formula & space group & system & theory & remark & result \\
\hline
Ga$_{2}$O$_{3}$ in the amorphous phase & - & O atom (bonded to 4 Ga; 3.42 Å from the defect) at an O vacancy holding two H (charge +2; as one H on metal and a hydroxyl; the missing O was bonded to 3 Ga; nearest metals Ga at 1.9 Å, Ga at 2.3 Å, Ga at 2.5 Å, Ga at 2.7 Å and Ga at 2.9 Å) & HSE06 on r²SCAN geometries & such values missed their lab check; a learned potential made the glass & quadrupole coupling C_Q of ¹⁷O 2.53 MHz \\
the reaction HCHO* → CH2* + O* on Co/Si-terminated CoSi2(110) & - & - & rev-vdW-DF2 & this method missed its lab check & activation barrier from the adsorbed reactant 0.62 eV; energy of the transition state relative to the gas-phase reactant -1.33 eV \\
bare InAs(110) surface & - & reaction ZnEt2 → ZnEt* + Et* (dissociative adsorption), 1.57 nm² cell & transition-state theory on HSE06-D3(BJ)//r²SCAN+rVV10 & r2SCAN+rVV10 missed its lab check on barriers & log10 of the rate constant of crossing the barrier in s⁻¹ (from the adsorbed state, 100 °C) 8.1; log10 of the rate constant of crossing the barrier in s⁻¹ (from the adsorbed state, 200 °C) 9.0; log10 of the rate constant of crossing the barrier in s⁻¹ (from the adsorbed state, 300 °C) 9.6; log10 of the rate constant of crossing the barrier in s⁻¹ (from the adsorbed state, 400 °C) 10.0 \\
MoBr$_{4}$ on the Si-terminated (112) surface of tetragonal MoSi$_{2}$ bearing 6.5 CH$_{3}$ species per nm² & - & 1.24 nm² cell & rev-vdW-DF2 & the surface itself rearranges; the layer rearranges into a higher form than its reference, and a lower one may exist; an adsorbed state may be short-lived; the layer has a lower arrangement that the search missed; may include a further rebuilding of the surface & longest Mo-Br bond length within the adsorbate 2.41 Å \\
bare Ge(100), with buckled dimers (p(2×2)) & - & Cl atom (bonded to Ge of the surface) of the adsorbed product of the step SiCl3* → SiCl2* + Cl* (earlier: Si2Cl6 dissociates at its bond to SiCl3; SiCl3 = trichlorosilyl), coverage 0.78 per nm² & r²SCAN ΔSCF on r²SCAN+rVV10 geometries & not checked against measurements; the product may have lower forms & core-level Cl 2p3/2 binding-energy shift (relative to Cl bonded to Si in gaseous Si2Cl6) -3.38 eV; initial-state part of the Cl 2p3/2 shift (relative to Cl bonded to Si in gaseous Si2Cl6) -1.22 eV; final-state (screening) part of the Cl 2p3/2 shift (relative to Cl bonded to Si in gaseous Si2Cl6) -2.16 eV \\
wurtzite GaN & No. 186 & complex of Mn at the Ga position and Ge at the Ga position (Mn$_\text{Ga}$–Ge$_\text{Ga}$), in its lowest form at each charge & hybrid DFT (HSE06) & it may have changed its form; not checked against measurements & change in formation energy at -2% biaxial strain in the (001) plane (charge +1, Fermi level at the valence band top) 60 meV \\
dissociation step *Hf(HBr)(NH$_{2}$)Br$_{3}$ → *Hf(NH$_{2}$)Br$_{3}$ + *HBr on the (100) facet of HfN terminated by both Hf and N & - & - & harmonic transition-state theory on optB88-vdW//rev-vdW-DF2 & the same calculation in rev-vdW-DF2 missed its lab check on barriers; freeing the products takes more than this barrier; a reactant or product has no intact minimum & log10 of the forward rate constant in s⁻¹ (200 °C) 10.2; log10 of the forward rate constant in s⁻¹ (300 °C) 10.6; log10 of the forward rate constant in s⁻¹ (400 °C) 10.8 \\
the gas-phase ligand exchange GaF3 + In(CH3)3 → Ga(CH3)F2 + In(CH3)2F & - & - & PW6B95-D3(BJ)//ωB97X-D3(BJ) & not checked against measurements & reaction enthalpy at 298 K -65.9 kJ/mol \\
a shorted capacitor of polar (Pca21) Hf0.5Zr0.5O2 (001) between Mo(110) electrodes & - & 8 cation planes thick, ordered alloy, bcc Mo strained to fit the film, abrupt single-domain model, polarization counted from cubic fluorite, with 1/2 O removed for each outermost cation at its top interface, polarized away from the top interface & RPBE on r²SCAN+rVV10 geometries & not checked against measurements & out-of-plane electric field in the film (negative if it opposes the polarization) 0.6 MV/cm \\
Si-centred dangling bond with O₂Si back-bonds near the interface of SiO$_{2}$ grown on Si(111) & - & 1.4 Å into the amorphous SiO2 from interface 1, total charge 0, reaction: Si• + HF → Si-F + H & LC-ωPBE & one path at one site in one model; the released atom ends up bonded, not free; not checked against measurements & energy of the initial state relative to the neutral dangling bond alone and HF in the gas -0.01 eV; energy of the transition state relative to the neutral dangling bond alone and HF in the gas 0.33 eV \\
low-density amorphous SiO$_{2}$ network & - & reaction Si-O + NH3 → Si-NH2 + H-O of one molecule with one Si-O bond, at one 1.61 Å bond picked as typical, with the attacked Si bonded to 4 O, and the leaving O to 2 Si at an angle of 146° to the bond & r²SCAN on r²SCAN+rVV10 geometries & not checked against measurements; the glass is a bond-switching model; the starting state may be no true minimum & energy of the molecule beside the bond before it reacts (relative to the free gas and the empty glass) -0.26 eV \\
tetragonal NbAl$_{3}$ & No. 139 & vacancy-assisted Mg migration, on Al's site, paired with a vacancy of Al & optB86b-vdW on r²SCAN geometries & the same calculation in r2SCAN missed its lab check & activation energy of diffusion at a fixed vacancy concentration 0.98 eV \\
fluorinated w-ZnO(10$\bar{1}$0) (11.9 F/nm²) & - & ligand transfer F* + HfCl4 → Cl* + HfFCl3, which hands Cl to a top Zn atom (originally bonded to 4 F and 1 O), 1.34 nm² cell & HSE06-D3(BJ)//r²SCAN+rVV10 & r2SCAN+rVV10 missed its lab check on barriers; a higher saddle may lie on the way; a more strongly bound state lies off this path; the saddle may be that of another motion; the surface is metastable, as it has a lower form & overall barrier (largest rise from any state to a later one, desorption included) 1.36 eV \\
O vacancy with added H near the interface of Al-doped HfO$_{2}$/SiO$_{2}$ on Si(001) & - & 0.5 Å into the amorphous SiO2 from interface 2, the first interface of SiO2 with HfO2 & hybrid DFT (HSE06) & one site in one model; the passivant doesn't stay bonded at the defect & net spin moment (charge state -1) 0.00 μB; length of the H atom's shortest bond, to Al (charge state -1) 1.804 Å; intrinsic atomic orbital (IAO) charge of the H atom (charge state -1) -0.30 e \\
step in which adsorbed C$_{2}$H$_{4}$ and adsorbed O react to give adsorbed CH$_{2}$CH and adsorbed OH on Ir(100) & - & - & harmonic transition-state theory on RPBE//rev-vdW-DF2 & - & log10 of the forward rate constant in s⁻¹ (200 °C, per site at unit coverages) 2.2; log10 of the forward rate constant in s⁻¹ (300 °C, per site at unit coverages) 4.0; log10 of the forward rate constant in s⁻¹ (400 °C, per site at unit coverages) 5.2; log10 of the backward rate constant in s⁻¹ (300 °C, per site at unit coverages) 1.3 \\
silicon-rich hydrogenated amorphous silicon nitride (SiN:H) with 13% H (modelled as Si52N56H16) & - & reaction Si-N + HBr → Si-Br + H-N of one molecule with one Si-N bond, at one 1.74 Å bond picked for a low transition state and for a low product, with the attacked Si bonded to 2 N and 2 Si, and the leaving N to 1 H and 2 Si at angles of 113° and 138° to the bond, with the molecule beside it, before it reacts & r²SCAN+rVV10 & the glass is a bond-switching model & distance from the attacked Si to the leaving N 1.74 Å; distance from the attacked Si to the molecule's Br 4.35 Å; distance from the molecule's Br to the transferred H 1.49 Å; distance from the leaving N to the transferred H 4.77 Å \\